rhombohedral SiGeSb2Se6 [#148], R-3 configuration, 0% heteroatomic pairs / r2SCAN+D3(BJ) / enthalpy of formation: -0.33 eV atom⁻¹
orthorhombic Nb3HfCN2 [#44] / DFT-LDA (remark: doubtful: it includes the strain energy of another functional's geometry) / enthalpy of formation: -1.25 eV atom⁻¹